First-principles data

crystal & method & remark & static relative permittivity ε$_r$ \\
\hline
amorphous Si$_{0.7}$Al$_{0.3}$O$_x$N$_y$ (N/(N+O) = 0.67) & r2SCAN meta-GGA & a learned potential made the glass & 8.17 \\
amorphous Si31Al23Sr23Zr23 oxynitride with 44% N & r2SCAN meta-GGA & a learned potential made the glass & 12.2 \\
amorphous In$_{0.95}$Sn$_{0.05}$O$_{1.525}$ & r2SCAN meta-GGA & a learned potential made the glass & 17.5 \\
amorphous Ti51Al27Nb22 oxide & r2SCAN meta-GGA & a learned potential made the glass & 21.8 \\
amorphous Si$_{0.88}$Sr$_{0.12}$O$_x$N$_y$ (N/(N+O) = 0.26) & r2SCAN meta-GGA & a learned potential made the glass & 6.02 \\
amorphous Si$_{0.8}$Ca$_{0.2}$O$_x$N$_y$ (N/(N+O) = 0.37) & r2SCAN meta-GGA & a learned potential made the glass & 7.84 \\
amorphous Ti$_{0.63}$Nb$_{0.37}$O$_{2.185}$ & r2SCAN meta-GGA & a learned potential made the glass & 30.6 \\
amorphous La$_{0.37}$Sc$_{0.24}$Ti$_{0.23}$Zr$_{0.16}$O$_{1.695}$ & r2SCAN meta-GGA & a learned potential made the glass & 22.2 \\
amorphous Si$_{0.5}$Mg$_{0.27}$Al$_{0.23}$O$_{1.615}$ & r2SCAN meta-GGA & a learned potential made the glass & 6.25 \\
amorphous Hf$_{0.71}$Al$_{0.24}$Y$_{0.05}$O$_{1.855}$ & r2SCAN meta-GGA & a learned potential made the glass & 17.8 \\
amorphous Si60La21B19 oxide & r2SCAN meta-GGA & a learned potential made the glass & 7.29 \\
amorphous As23Ge14S40Te23 & r2SCAN meta-GGA & a learned potential made the glass & 10.6 \\
amorphous Si$_{0.85}$P$_{0.09}$Ba$_{0.06}$O$_{1.985}$ & r2SCAN meta-GGA & a learned potential made the glass & 4.34 \\
amorphous In$_{0.32}$Sn$_{0.28}$Zn$_{0.2}$Zr$_{0.2}$O$_{1.64}$ & r2SCAN meta-GGA & a learned potential made the glass & 16.2 \\
amorphous Si$_{0.45}$N$_{0.55}$ (3.016 g/cc) & r2SCAN meta-GGA & a learned potential made the glass & 9.22 \\
amorphous Zn$_{0.42}$Sn$_{0.27}$Ge$_{0.18}$Al$_{0.13}$O$_{1.515}$ & r2SCAN meta-GGA & a learned potential made the glass & 13.2 \\
amorphous S$_{32}$Si$_{11}$Te$_{57}$ & r2SCAN meta-GGA & a learned potential made the glass & 24.1 \\
amorphous Zn45Ge24Sn23Ga8 oxide & r2SCAN meta-GGA & a learned potential made the glass & 11.8 \\
amorphous Si$_{0.38}$Sr$_{0.38}$B$_{0.24}$O$_{1.5}$ & r2SCAN meta-GGA & a learned potential made the glass & 7.55 \\
amorphous Al$_{0.37}$B$_{0.33}$Si$_{0.22}$La$_{0.08}$O$_{1.61}$ & r2SCAN meta-GGA & a learned potential made the glass & 6.52 \\
amorphous Ta$_{0.4}$Ba$_{0.31}$Ti$_{0.17}$Ge$_{0.12}$O$_{1.89}$ & r2SCAN meta-GGA & a learned potential made the glass & 15.4 \\
amorphous Si$_{0.56}$Mg$_{0.38}$Al$_{0.06}$O$_{1.59}$ & r2SCAN meta-GGA & a learned potential made the glass & 6.94 \\
amorphous Hf$_{0.79}$Mg$_{0.16}$La$_{0.05}$O$_{1.815}$ & r2SCAN meta-GGA & a learned potential made the glass & 18.8 \\
amorphous Hf$_{0.5}$Nb$_{0.38}$Ta$_{0.12}$O$_{2.25}$ & r2SCAN meta-GGA & a learned potential made the glass & 18.7 \\